Task: estimate the HSE06 result for Tl3Ga5Te8 (P422).
Answer: calculated minimum vertical gap between the valence and conduction bands 0.92 eV

Q: What does HSE06 give for MgCdTe2 (I-42d)?
A: The calculated minimum vertical gap between the valence and conduction bands is 2.38 eV.

Task: estimate the HSE06 result for DyO₄Pa (P4/mmm, tetragonal) (remark: 4f levels left out).
Answer: calculated minimum vertical gap between the valence and conduction bands 4.31 eV

Q: What does HSE06 give for Li2B2S5 (Cmcm)?
A: The calculated minimum vertical gap between the valence and conduction bands is 3.52 eV.